PET-OMAD-S (machine-learned potential) gives Si substituting for Ir in Zr2Ir [I4/mcm] (1 in 8) a substitutional energy of -0.23 eV.

rev-vdW-DF2 predicts that Sb substituting for Te (site 1 of 4) in trigonal ordered W$_{0.25}$Mo$_{0.75}$STe [P3m1] (1 out of 12) has a substitutional energy of 0.93 eV.

r2SCAN+rVV10 predicts that Cr substituting for Re in tetragonal ReTi$_2$B$_2$ [P4/mbm] (1 out of 6) (remark: doubtful: it includes the strain energy of another functional's geometry) has a substitutional energy of 1.21 eV.

DFT (r2SCAN) predicts that Hf substituting for Zr (site 1 of 2) in trigonal ZrSiC$_2$ [P3m1] (1 out of 8) (remark: doubtful) has a substitutional energy of -0.24 eV.

DFT (LDA) predicts that a substitutional Ni impurity in Mo (1 out of 32) (remark: doubtful: it includes the strain energy of another functional's geometry) has a substitutional energy of 0.80 eV.

DFT (LDA) gives Cl substituting for S in trigonal Sn$_2$MgSSe$_2$ [P$\bar{3}$m1] (1 out of 4) (remark: doubtful: it includes the strain energy of another functional's geometry) a substitutional energy of 0.19 eV.

PET-OMat-S (machine-learned potential) predicts that Ca substituting for Sc in trigonal Sc$_2$Ge$_2$Te$_5$ [P$\bar{3}$m1] (1 out of 8) (remark: doubtful: it includes the strain energy of another functional's geometry) has a substitutional energy of 0.01 eV.

PET-OMat-S (machine-learned potential) gives Fe substituting for Ni in CuAl2-type NiZr$_2$ (1 out of 8) a substitutional energy of 0.60 eV.

DFT (r2SCAN) gives La substituting for Ba in BaMg2Bi2 [P-3m1] (1 in 6) (remark: doubtful: it includes the strain energy of another functional's geometry) a substitutional energy of 1.04 eV.

rev-vdW-DF2 gives Zr substituting for Bi in SnBiSbTe4 [R3m] (1 in 4) a substitutional energy of -1.04 eV.

DFT-PBE gives Pb substituting for Ga (site 3 of 3) in triclinic ordered Ga$_{0.75}$Al$_{0.25}$As$_{0.5}$P$_{0.5}$ [P1] (1 out of 12) (remark: doubtful: it includes the strain energy of another functional's geometry) a substitutional energy of 2.03 eV.

r2SCAN+rVV10 predicts that vanadium substituting for Mo (site 1 of 3) in orthorhombic ReMo$_3$S$_8$ [Pmm2] (1 out of 6) has a substitutional energy of -0.55 eV.

MACE-MPA-0 (machine-learned potential) predicts that Mo substituting for Ti (site 1 of 3) in Ti3HfCN3 [R3m] (under +4.5% of biaxial strain in the (0001) plane, 1 in 12) has a substitutional energy of 2.81 eV.

DFT-PBEsol predicts that Zn substituting for Mg in tetragonal Hf$_2$MgN$_3$I [P4/mmm] (1 out of 4) (remark: doubtful: it includes the strain energy of another functional's geometry) has a substitutional energy of 2.01 eV.

PET-MAD-S 1.6 (machine-learned potential) gives Bi substituting for Hf (site 2 of 4) in monoclinic TiHf$_4$C$_2$N$_3$ [Cm] (1 out of 12) a substitutional energy of 7.69 eV.

DFT-PBE gives Zn substituting for B in calcite-type GaBO$_3$ (1 out of 8) a substitutional energy of 6.11 eV.

DFT-PBEsol gives Mn substituting for Li in orthorhombic LiSiNO [Pca2$_1$] (1 out of 8) a substitutional energy of 4.31 eV.

SevenNet-0 (machine-learned potential) predicts that W substituting for Nb (next to 3 C and 3 N) in hexagonal Nb$_3$CN$_2$ [P$\bar{6}$m2] (1 out of 12) has a substitutional energy of 1.22 eV.

DFT-PBEsol predicts that B substituting for N (next to 6 Zr) in trigonal NbZr$_2$N$_3$ [P$\bar{3}$m1] (1 out of 12) has a substitutional energy of 2.79 eV.

DFT-PBEsol predicts that P substituting for Si (site 1 of 8) in GeSi2 [P3m1] (1 in 32) has a substitutional energy of 0.28 eV.

DFT-PBEsol predicts that In substituting for Zn (site 4 of 4) in rhombohedral Zn$_3$S$_2$Se [R3] (1 out of 12) has a substitutional energy of 1.54 eV.

DFT (r2SCAN) predicts that P substituting for O in MgO (1 out of 16) (remark: doubtful: it includes the strain energy of another functional's geometry) has a substitutional energy of 10.35 eV.

DFT (r2SCAN) predicts that W substituting for Nb in trigonal MoNbCN [P3m1] (1 out of 9) (remark: doubtful: it includes the strain energy of another functional's geometry) has a substitutional energy of 0.74 eV.

PET-MAD-S 1.6+D3(BJ) (machine-learned potential) gives Pb substituting for Ga in zinc-blende GaSb [F-43m] (1 in 16) a substitutional energy of 1.10 eV.

DFT-PBE predicts that Zr substituting for Na in hexagonal CuNaAs [P6$_3$/mmc] (1 out of 8) (remark: doubtful) has a substitutional energy of -1.83 eV.

DFT-PBEsol predicts that Cl substituting for O (site 5 of 6) in orthorhombic Ti$_2$HfBa$_3$O$_9$ [Pmm2] (1 out of 18) (remark: doubtful: it includes the strain energy of another functional's geometry) has a substitutional energy of 4.19 eV.

PW91 gives Hg substituting for In in rhombohedral Cu$_3$InO$_2$ [R$\bar{3}$m] (1 out of 4) (remark: doubtful: it includes the strain energy of another functional's geometry) a substitutional energy of 0.09 eV.

PET-OMat-S (machine-learned potential) gives B substituting for Ge in Si4GeC3 [P-43m] (1 in 4) a substitutional energy of -2.13 eV.

DFT-PBEsol predicts that Se substituting for I in rhombohedral CsICl$_2$ [R$\bar{3}$m] (1 out of 8) has a substitutional energy of 1.48 eV.

DFT (LDA) gives Se substituting for Te (site 4 of 5) in monoclinic Y$_2$Te$_5$ [P2$_1$/m] (1 out of 20) (remark: doubtful: it includes the strain energy of another functional's geometry) a substitutional energy of -0.43 eV.

DFT (r2SCAN) predicts that Mo substituting for Sb in rhombohedral NaLiSbNbO$_6$ [R3] (1 out of 4) (remark: doubtful: it includes the strain energy of another functional's geometry) has a substitutional energy of -1.64 eV.

PET-MAD-S 1.6 (machine-learned potential) gives In substituting for Sc (site 1 of 3) in monoclinic AlSc$_5$N$_6$ [C2/m] (1 out of 10) a substitutional energy of 4.76 eV.